First-principles data

[HSE06 with spin-orbit coupling where it matters, over all directions] GaCuSi2As4 in I-4, #82: electron effective mass m* = 0.17 m_e
[DFT-HSE06] Te2Se in P21212, #18: theoretical direct band gap = 2.01 eV
[r2SCAN+rVV10] Po5Te4I in R-3m: volumetric mass density = 7.91 g cm⁻³, atomization energy per atom = 2.37 eV atom⁻¹, electronic density of states at the Fermi level N(EF) = 0.719 per eV per atom
[r2SCAN+rVV10] antimony(III) telluride (Sb2Te3) in Pnma, #62: volumetric mass density = 6.23 g cm⁻³, atomization energy per atom = 2.56 eV atom⁻¹, electronic density of states at the Fermi level N(EF) = 0.18 per eV per atom [measured: Sb2Te3 (R-3m): cohesive energy = 2.53 eV per atom (heats of formation); Sb2Te3 (rhombohedral, R-3m): density = 6.52 g/cm³ (298 K)]
[DFT-r2SCAN] lithium metathiogermanate (Li2GeS3) in Cmc21, #36: cell volume per atom = 20.4 A^3/atom
[HSE06 with spin-orbit coupling] PoSe3 in P-3m1, #164: energy gap Eg from HSE06 with spin-orbit interaction = 0.08 eV, signed inversion gap at the HSE06 level (positive if normal, negative if inverted) = -0.17 eV, topologically nontrivial band gap calculated with HSE06 = 0.08 eV
[r2SCAN+rVV10] RuTiP in P-62m, #189: volumetric mass density = 7.34 g cm⁻³, signed distance to the hull of all other phases (positive above) = 12 meV per atom, atomization energy per atom = 6.16 eV atom⁻¹, electronic density of states at the Fermi level N(EF) = 0.90 per eV per atom
[Boltzmann equation in r2SCAN] Nb2Mg2O7 in C2/c, #15, temperature: 300: avg. lattice thermal conductivity (LTC) at room temperature with the r2SCAN meta-GGA = 6.6 W/(m K), minimum over directions of the lattice thermal conductivity κl at room temperature from r2SCAN Boltzmann transport = 6.13 W/(m K), highest-to-lowest directional ratio of lattice thermal conductivity κl at room temperature obtained by solving the BTE with r2SCAN force constants = 1.19, mean phonon Γ/ω at room temperature (r2SCAN BTE) = 1.79 %, coherence fraction κC/(κP + κC) at room temperature from r2SCAN BTE calculations = 10.15 %
[DFT-r2SCAN] PdKCsC2 in C2/m, #12: shear modulus G = 13 GPa, elastic modulus (E) = 35 GPa
[DFT-r2SCAN] NiCo3Mn3Li2Ge3 in Imm2, #44: largest site-resolved magnetic moment = 3.44 Bohr magnetons, magnetisation μ0M = 1.04 T, magnitude of the spin polarisation P at the Fermi energy = 4 %, energetic preference for ferromagnetism over the lowest-lying alternative ordering = 13 meV per magnetic atom
[r2SCAN+rVV10] SnZnSe3 in I-42d, #122: cell volume per atom = 26.5 A^3/atom
[DFT-HSE06] SnTi2O6 in P-31m, #162, temperature: 300: BTE-predicted c-direction phonon thermal conductivity κph at room temperature in HSE06 = 7.16 W/(m K)